DFT results

According to DFT-PBEsol, tetragonal intermetallic Ir4RhAl5 in P4/mmm, tetragonal (remark: without LO-TO splitting) has a highest-frequency Γ mode without LO–TO splitting of 440 cm⁻¹.

At the r²SCANh level, a neutral Vac_In center in rhombohedral magnesium indium vanadium oxide (Mg2InVO6) in R3, rhombohedral (40-atom cell) shows a total spin magnetic moment of the cell of 3 μ_B and a largest local magnetic moment (spin contribution) of 0.630 μ_B.

According to MACE-MPA-0+D3(BJ) (machine-learned potential), Li2AlGaSeTe3 in P1 has a ΔHf of -0.72 eV/atom.

At the DFT-HSE06 level, Cd4ZnS4Te in Cm shows a calculated occupied-unoccupied gap of 0.555 eV.